{"compound": "Si(110) surface with its remaining dangling bonds terminated by H", "system": "reaction SiH3CH3(g) → SiH2CH3* + H* (dissociative adsorption) at two bonded surface atoms (bare Ge and bare Ge), slab model with a 1.25 nm² lateral cell", "method": "r2SCAN+rVV10", "Si-Ge bond length of the newly formed bond in the product [Å]": 2.39, "H-Ge bond length of the newly formed bond in the product [Å]": 1.54}